DFT results

Crystal & Symmetry & System & Method & Average electron effective mass [m₀] \\
\hline
In5AlP6 & Pm & +2.25% biaxial strain in the (010) plane, other dimensions held & GLLB-SC & 0.09 \\